Simulation summary

We ran CAM-B3LYP on KGaGeO$_{4}$ in I$\bar{4}$ (ordered I$\bar{4}$ structure with 33% unlike-atom pairs) (remark: doubtful: it includes the strain energy of another functional's geometry) and found that its energy relative to the I-4 order with 100% unlike pairs is 68.76 meV/atom.